Computed values

At the r2SCAN+rVV10//rev-vdW-DF2 level, Mo adatoms on Mo(110) (1.12 nm² surface supercell) (remark: not checked against measurements; lies above a mixture of thinner and denser layers in rev-vdW-DF2) shows an average formation energy per adsorbate at a coverage of 3.6 nm⁻², relative to bulk Mo of 0.74 eV, an average formation energy per adsorbate at a coverage of 5.3 nm⁻², relative to bulk Mo of 0.67 eV, an average formation energy per adsorbate at a coverage of 7.1 nm⁻², relative to bulk Mo of 0.47 eV, an average formation energy per adsorbate at a coverage of 8.9 nm⁻², relative to bulk Mo of 0.43 eV, an average formation energy per adsorbate at a coverage of 10.7 nm⁻², relative to bulk Mo of 0.28 eV and an average formation energy per adsorbate at a coverage of 12.5 nm⁻², relative to bulk Mo of 0.18 eV. At the rev-vdW-DF2 level, an adlayer of atomic Ti on Si/Ti-terminated C54-TiSi2(131) (axes a < b < c) (1.11 nm² surface supercell) (remark: not checked against measurements; lies above a mixture of thinner and denser layers in rev-vdW-DF2; the program warned about an electronic state) shows an average formation energy per adsorbate at a coverage of 10.9 nm⁻², relative to bulk Ti of 0.11 eV and an average formation energy per adsorbate at a coverage of 12.7 nm⁻², relative to bulk Ti of 0.10 eV. According to optB88-vdW//rev-vdW-DF2, an adlayer of HCOO on Ru(0001) (1.02 nm² cell) (remark: a forced packing, past saturation) has an average formation energy per adsorbate at a coverage of 11.8 nm⁻², relative to gas-phase H2O, CH4 and H2 of 1.65 eV.